* m-phase Hf<sub>0.5</sub>Zr<sub>0.5</sub>O<sub>2</sub> (P21/c) with a cerium content of 6.25% of all cations, clamped to the polar phase's (111) plane at +3% biaxial strain, in its own lowest orientation, one quasi-random Hf15Zr15Ce2O64 cell: LDA (remark: not checked against measurements) energy above the polar Pca2_1 film -44.1 meV per formula unit
* monoclinic (P21/c) Hf0.5Zr0.5O2 with Al on 6.25% of the cation sites and compensating vacancies on 1.56% of the O sites, clamped to the polar phase's (001) plane at -2% biaxial strain, in its own lowest orientation, one quasi-random Hf15Zr15Al2O63 cell: r2SCAN+rVV10 (remark: not checked against measurements) energy above the polar Pca2_1 film -23.8 meV per formula unit
* tetragonal (P42/nmc) Hf0.5Zr0.5O2 with Mg on 3.12% of the cation sites and compensating vacancies on 1.56% of the O sites, clamped to the polar phase's (111) plane at 0% biaxial strain, in its own lowest orientation, one quasi-random Zr16Hf15MgO63 cell: LDA (remark: the same calculation in r2SCAN+rVV10 missed its lab check) energy above the polar Pca2_1 film 24.3 meV per formula unit
* polar orthorhombic (Pca21) HfO<sub>2</sub> with Ba on 3.12% of the cation sites and compensating vacancies on 1.56% of the O sites, clamped to the polar phase's (111) plane at +1% biaxial strain, in its own lowest orientation, one quasi-random Hf31BaO63 cell: LDA (remark: not checked against measurements) energy above the polar Pca2_1 film 0.0 meV per formula unit
* polar orthorhombic (Pca21) Hf<sub>0.5</sub>Zr<sub>0.5</sub>O<sub>2</sub> with La on 6.25% of the cation sites and compensating vacancies on 1.56% of the O sites, clamped to the polar phase's (001) plane at -1% biaxial strain, in its own lowest orientation, one quasi-random Hf15Zr15La2O63 cell: PBEsol (remark: not checked against measurements) energy above the polar Pca2_1 film 0.0 meV per formula unit
* titanium-doped tetragonal-phase ZrO<sub>2</sub> (P42/nmc), doping level 6.25% of cation sites, clamped to the polar phase's (111) plane at 0% biaxial strain, in its own lowest orientation, one quasi-random Zr30Ti2O64 cell: LDA (remark: the same calculation in r2SCAN+rVV10 missed its lab check) energy above the polar Pca2_1 film 11.1 meV per formula unit
* orthorhombic antipolar Hf<sub>0.5</sub>Zr<sub>0.5</sub>O<sub>2</sub> (space group No. 61, Pbca) containing germanium on 6.25% of its cation sites, clamped to the polar phase's (111) plane at +1% biaxial strain, in its own lowest orientation, one quasi-random Hf15Zr15Ge2O64 cell: HSE06 on r2SCAN+rVV10 geometries (remark: not checked against measurements) energy above the polar Pca2_1 film 38.1 meV per formula unit
* silicon-doped HfO<sub>2</sub>, orthorhombic, space group Pbcn (No. 60), 6.25% cation-site doping, clamped to the polar phase's (001) plane at -2% biaxial strain, in its own lowest orientation, one quasi-random Hf30Si2O64 cell: HSE06 on r2SCAN+rVV10 geometries (remark: not checked against measurements) energy above the polar Pca2_1 film -68.9 meV per formula unit
* Sc:ZrO<sub>2</sub> in the antipolar Pbca phase, 6.25 cation% Sc, with compensating V_O on 1.56% of O sites, clamped to the polar phase's (001) plane at +1% biaxial strain, in its own lowest orientation, one quasi-random Zr30Sc2O63 cell: HSE06 on r2SCAN+rVV10 geometries (remark: not checked against measurements) energy above the polar Pca2_1 film -6.6 meV per formula unit
* polar orthorhombic (Pca21) HfO2 with Ti on 6.25% of the cation sites, clamped to the polar phase's (111) plane at +3% biaxial strain, in its own lowest orientation, one quasi-random Hf30Ti2O64 cell: LDA (remark: not checked against measurements) energy above the polar Pca2_1 film 0.0 meV per formula unit
* antipolar orthorhombic (Pbca) Hf0.5Zr0.5O2 with Ti on 6.25% of the cation sites, clamped to the polar phase's (001) plane at 0% biaxial strain, in its own lowest orientation, one quasi-random Hf15Zr15Ti2O64 cell: LDA (remark: not checked against measurements) energy above the polar Pca2_1 film -13.3 meV per formula unit
* magnesium-doped tetragonal HfO<sub>2</sub> (space group P42/nmc) with Mg on 3.12% of its cation sites and compensating vacancies on 1.56% of its O sites, clamped to the polar phase's (111) plane at -3% biaxial strain, in its own lowest orientation, one quasi-random Hf31MgO63 cell: PBEsol (remark: the same calculation in r2SCAN+rVV10 missed its lab check; the tetragonal cell is distorted, and is tetragonal only on average) energy above the polar Pca2_1 film -22.6 meV per formula unit
* Pca2₁ ZrO<sub>2</sub>, clamped to the polar phase's (111) plane at +3% biaxial strain, in its own lowest orientation: PBEsol (remark: not checked against measurements) energy above the polar Pca2_1 film 0.0 meV per formula unit
* tetragonal (P42/nmc) Hf0.5Zr0.5O2, clamped to the polar phase's (001) plane at -2% biaxial strain, in its own lowest orientation, one quasi-random Hf16Zr16O64 cell: r2SCAN (remark: the same calculation in r2SCAN+rVV10 missed its lab check) energy above the polar Pca2_1 film 49.9 meV per formula unit
* antipolar orthorhombic (Pbca) ZrO2 with Ca on 3.12% of the cation sites and compensating vacancies on 1.56% of the O sites, clamped to the polar phase's (001) plane at +1% biaxial strain, in its own lowest orientation, one quasi-random Zr31CaO63 cell: LDA (remark: not checked against measurements) energy above the polar Pca2_1 film -16.1 meV per formula unit
* non-polar Pbcn phase of HfO<sub>2</sub>, clamped to the polar phase's (001) plane at +1% biaxial strain, in its own lowest orientation: PBEsol (remark: not checked against measurements) energy above the polar Pca2_1 film 97.1 meV per formula unit
* polar orthorhombic (Pca21) Hf0.5Zr0.5O2 with Y on 6.25% of the cation sites and compensating vacancies on 1.56% of the O sites, clamped to the polar phase's (111) plane at +1% biaxial strain, in its own lowest orientation, one quasi-random Hf15Zr15Y2O63 cell: r2SCAN+rVV10 (remark: not checked against measurements) energy above the polar Pca2_1 film 0.0 meV per formula unit
* m-phase ZrO<sub>2</sub> (P21/c) with a germanium content of 6.25% of all cations, clamped to the polar phase's (001) plane at -1% biaxial strain, in its own lowest orientation, one quasi-random Zr30Ge2O64 cell: HSE06 on r2SCAN+rVV10 geometries (remark: not checked against measurements) energy above the polar Pca2_1 film -39.0 meV per formula unit
* strontium-doped tetragonal ZrO<sub>2</sub> (space group P42/nmc) with Sr on 3.12% of its cation sites and compensating vacancies on 1.56% of its O sites, clamped to the polar phase's (111) plane at +1% biaxial strain, in its own lowest orientation, one quasi-random Zr31SrO63 cell: HSE06 on r2SCAN+rVV10 geometries (remark: the same calculation in r2SCAN+rVV10 missed its lab check) energy above the polar Pca2_1 film 20.3 meV per formula unit
* polar orthorhombic (Pca21) HfO2 with Ce on 6.25% of the cation sites, clamped to the polar phase's (111) plane at +3% biaxial strain, in its own lowest orientation, one quasi-random Hf30Ce2O64 cell: r2SCAN+rVV10 (remark: not checked against measurements) energy above the polar Pca2_1 film 0.0 meV per formula unit
* monoclinic (P21/c) ZrO2 with Si on 6.25% of the cation sites, clamped to the polar phase's (001) plane at -1% biaxial strain, in its own lowest orientation, one quasi-random Zr30Si2O64 cell: HSE06 on r2SCAN+rVV10 geometries (remark: not checked against measurements; the monoclinic phase is strongly distorted) energy above the polar Pca2_1 film -45.3 meV per formula unit
* monoclinic (P21/c) HfO2 with Ca on 3.12% of the cation sites and compensating vacancies on 1.56% of the O sites, clamped to the polar phase's (111) plane at -1% biaxial strain, in its own lowest orientation, one quasi-random Hf31CaO63 cell: HSE06 on r2SCAN+rVV10 geometries (remark: not checked against measurements; the monoclinic phase is strongly distorted) energy above the polar Pca2_1 film 0.3 meV per formula unit
* polar orthorhombic (Pca21) Hf<sub>0.5</sub>Zr<sub>0.5</sub>O<sub>2</sub> with Ca on 3.12% of the cation sites and compensating vacancies on 1.56% of the O sites, clamped to the polar phase's (111) plane at +2% biaxial strain, in its own lowest orientation, one quasi-random Zr16Hf15CaO63 cell: r2SCAN+rVV10 (remark: not checked against measurements) energy above the polar Pca2_1 film 0.0 meV per formula unit
* monoclinic P21/c HfO<sub>2</sub> with 6.25% cation-site Al doping and 1.56% of O sites vacant for charge compensation, clamped to the polar phase's (111) plane at -2% biaxial strain, in its own lowest orientation, one quasi-random Hf30Al2O63 cell: LDA (remark: not checked against measurements; the polar phase is strongly distorted; the monoclinic phase is strongly distorted) energy above the polar Pca2_1 film 12.6 meV per formula unit